SCAN+rVV10 gives IrF4 (Fdd2) (at 2.5 GPa) a magnetic moment of 0.20 μB per atom. When CoNi (Fm-3m) is measured, the saturation moment per atom is 1.2 μB (extrapolated to 0 K and infinite field, magnetic induction). DFT (LDA) gives CoNi (No. 129) a magnetic moment of 1.09 μB per atom. DFT-r2SCAN predicts that Hf5MoCo4 (No. 123) ([100]–[001] shear strain: +4.5%) has a magnetic moment of 0.34 μB per atom. optPBE-vdW predicts that Y2Ru2O7 (Fd-3m) (-2% biaxial strain in the (001) plane) has a magnetic moment of 0.07 μB per atom. DFT (LDA) predicts that MoMnIrGe (No. 216) (under uniaxial strain of +2% in the [001] direction) has a magnetic moment of 0.54 μB per atom. DFT-PBEsol predicts that Rb2MnBr4 (No. 139) (remark: not the ground state) has a magnetic moment of 0.71 μB per atom. DFT-r2SCAN predicts that HgMnSSe (Cm) has a magnetic moment of 1.25 μB per atom. WC gives RuInF6 (No. 166) (remark: not the ground state) a magnetic moment of 0.37 μB per atom. DFT-HSE06 gives Sr2CoB2O6 (No. 12) a magnetic moment of 0.27 μB per atom. DFT (LDA) gives CrAu2 (No. 139) (under uniaxial strain of -1.2% in the [001] direction) a magnetic moment of 0.00 μB per atom. DFT-HSE06 gives Ti3SnO (No. 221) a magnetic moment of 0.84 μB per atom. HSE06+D3(BJ) predicts that W2VS4Se2 (No. 156) (spin-polarized, FM) has a magnetic moment of 0.11 μB per atom. DFT-PBEsol predicts that rhombohedral V2O3 ([0001]–[11-20] shear strain: +1.12%) has a magnetic moment of 0.44 μB per atom. HISS gives CoNi4Cu3 (No. 10) (remark: doubtful: the run may have ended in a false, metastable or unconverged electronic or spin state) a magnetic moment of 0.71 μB per atom. HISS predicts that Ag2FeGeSe4 (No. 31) (remark: not the ground state) has a magnetic moment of 0.50 μB per atom. HSE06+D3(BJ) gives C26H12Br4FeO2S12 (No. 15) (under biaxial strain of -1% in the (001) plane) a magnetic moment of 0.07 μB per atom. DFT (LDA) predicts that D019 Fe3Ga (under uniaxial strain of -1% in the [0001] direction) has a magnetic moment of 1.48 μB per atom. DFT-r2SCAN gives HfZrIr2Co2In2 (P-4m2) (-2.4% biaxial strain in the (001) plane, other dimensions held) a magnetic moment of 0.26 μB per atom. DFT-PBEsol gives Mg4Mn3S6Se (No. 160) a magnetic moment of 1.07 μB per atom. DFT-r2SCAN predicts that Mn4Rh4Ir3RuSi4 (No. 215) has a magnetic moment of 1.19 μB per atom. PBEsol+SOC gives FeGeAl (No. 107) a magnetic moment of 0.33 μB per atom. DFT-r2SCAN predicts that NbMnFeGa (No. 215) has a magnetic moment of 1.27 μB per atom. PBE0 predicts that Mg3ZnV2O8 (No. 166) (under uniaxial strain of +2.4% in the [0001] direction) has a magnetic moment of 0.14 μB per atom. PBE0 gives CdFeC2O6 (R-3) (spins alternating (10-11) planes) a magnetic moment of 0.00 μB per atom. AM05 gives TiMnCo4 (F-43m) (+1.5% biaxial strain in the (001) plane) a magnetic moment of 1.28 μB per atom. DFT-r2SCAN gives CrTe5 (No. 63) a magnetic moment of 0.35 μB per atom. HSE12s gives MnAl4 (No. 87) a magnetic moment of 0.79 μB per atom. DFT-PBEsol gives Fe2Pd6Au (No. 69) (ferromagnetic (110) sheets with alternating magnetization) a magnetic moment of 0.00 μB per atom. BEEF-vdW gives CaScMn2Ge2 (No. 164) (ferromagnetic alignment) a magnetic moment of 1.03 μB per atom. DFT-HSE06 gives FeV2TeO5 (No. 8) a magnetic moment of 0.60 μB per atom. AM05 gives Cu3Co4Ni5 (No. 25) (pressurized to 20 GPa) a magnetic moment of 0.74 μB per atom. DFT-r2SCAN gives TaVSi6C8 (No. 6) a magnetic moment of 0.07 μB per atom.